Simulation summary

Within PBEsol, Hf3Ge3N8 (R-3m) (+3% biaxial strain in the (11-20) plane) (remark: without LO-TO splitting) is found to have a top zone-centre optical mode of 808 cm^-1.
Within PET-OMAD-S (machine-learned potential), HfV3P2 (#107) (+1.5% biaxial strain in the (110) plane, other dimensions held) (remark: without LO-TO splitting) is found to have a top zone-centre optical mode of 393 cm^-1.